bare θ-TaN(0001), ending in Ta, surface Ta atom (bonded to H and 3 N, and to O and C of the adsorbate; level with the adsorbate-free surface's top heavy atom) beside reacted acetic acid (split into C2H3O (on Ta), O (on Ta) and H (on Ta)), at a coverage of 1.12/nm²
functional: RPBE ΔSCF on r²SCAN+rVV10 geometries
remark: its lab check passed, but had no case like this; the surface is metastable, as it has a lower form; other products may be lower
ΔEB(Ta 4f7/2) relative to the substrate line: -0.38 eV